Simulation summary

DFT-r2SCAN run on La4AuGe3 [Pmm2], (001) surface (remark: on the first side of (001), N next to La, H to Au and La) finished: activation barrier Ea for NH₃(ads) dissociation calculated with the r2SCAN functional = 0.64 eV, NH₃ dissociation TS energy (r2SCAN) = -0.103 eV
DFT-r2SCAN run on Mn₂Al₅ [P6₃/mmc, no. 194], (0001) surface (remark: on the first side of (0001), N next to Al, H to Al and Mn) finished: activation barrier Ea for NH₃(ads) dissociation calculated with the r2SCAN functional = 0.88 eV, NH₃ dissociation TS energy (r2SCAN) = -0.2 eV
DFT-r2SCAN run on CaLaNi₂Si₂ [P3̄m1, no. 164], (011̄2) surface (remark: on (01−12), nearest to La and Ni) finished: activation barrier Ea for NH₃(ads) dissociation calculated with the r2SCAN functional = 0.77 eV, NH₃ dissociation TS energy (r2SCAN) = -0.02 eV
DFT-r2SCAN run on Th₂HgPb₅ [Pbam, no. 55], (201) surface (remark: on (201), N next to Th, H to Pb and Th) finished: activation barrier Ea for NH₃(ads) dissociation calculated with the r2SCAN functional = 1.30 eV, dissociative adsorption barrier of gas-phase NH₃ (r2SCAN) = 0.15 eV, r²SCAN co-adsorption energy of adjacent NH₃ fragments = -0.38 eV, NH₃ dissociation TS energy (r2SCAN) = 0.148 eV
DFT-r2SCAN run on Heusler Ni2MnGe [Fm-3m], (110) surface (remark: on (110), N next to Mn, H to Mn and Ni) finished: activation barrier Ea for NH₃(ads) dissociation calculated with the r2SCAN functional = 1.24 eV, dissociative adsorption barrier of gas-phase NH₃ (r2SCAN) = 0.37 eV, NH₃ dissociation TS energy (r2SCAN) = 0.372 eV
DFT-r2SCAN run on ScGe₂ [Cmcm, no. 63], (111) surface (remark: on (111), N next to Sc, H to Ge and Sc) finished: activation barrier Ea for NH₃(ads) dissociation calculated with the r2SCAN functional = 1.25 eV, dissociative adsorption barrier of gas-phase NH₃ (r2SCAN) = 0.22 eV, NH₃ dissociation TS energy (r2SCAN) = 0.221 eV
DFT-r2SCAN run on ErCoC2 [Amm2], (100) surface (remark: on (100), nearest to Co and Er) finished: activation barrier Ea for NH₃(ads) dissociation calculated with the r2SCAN functional = 0.57 eV, r²SCAN co-adsorption energy of adjacent NH₃ fragments = -1.72 eV, NH₃ dissociation TS energy (r2SCAN) = -0.534 eV
DFT-r2SCAN run on Ba₂NiSn₆ [P3̄m1, no. 164], (101̄0) surface (remark: on (10−10), N next to Ba, H to Ba and Sn) finished: activation barrier Ea for NH₃(ads) dissociation calculated with the r2SCAN functional = 1.77 eV, dissociative adsorption barrier of gas-phase NH₃ (r2SCAN) = 1.14 eV, NH₃ dissociation TS energy (r2SCAN) = 1.143 eV
DFT-r2SCAN run on Zr₃O [P6₃22, no. 182], (112̄1) surface (remark: on the first side of (11−21), next to Zr) finished: activation barrier Ea for NH₃(ads) dissociation calculated with the r2SCAN functional = 0.56 eV, r²SCAN co-adsorption energy of adjacent NH₃ fragments = -2.97 eV, NH₃ dissociation TS energy (r2SCAN) = -0.629 eV
DFT-r2SCAN run on Sc5Bi4Se [I4/mmm], (001) surface (remark: on the first side of (001), nearest to Bi and Sc) finished: activation barrier Ea for NH₃(ads) dissociation calculated with the r2SCAN functional = 1.78 eV, dissociative adsorption barrier of gas-phase NH₃ (r2SCAN) = 0.80 eV, r²SCAN co-adsorption energy of adjacent NH₃ fragments = 0.78 eV, NH₃ dissociation TS energy (r2SCAN) = 0.804 eV
DFT-r2SCAN run on CaNiAl₄ [Pmma, no. 51], (001) surface (remark: on (001), N next to Ca, H to Al and Ca) finished: activation barrier Ea for NH₃(ads) dissociation calculated with the r2SCAN functional = 0.81 eV, NH₃ dissociation TS energy (r2SCAN) = -0.008 eV
DFT-r2SCAN run on Co₂AlB₂ [Cmmm, no. 65], (111) surface (remark: on (111), N next to Al, H to Al, B and Co) finished: activation barrier Ea for NH₃(ads) dissociation calculated with the r2SCAN functional = 1.29 eV, dissociative adsorption barrier of gas-phase NH₃ (r2SCAN) = 0.32 eV, NH₃ dissociation TS energy (r2SCAN) = 0.324 eV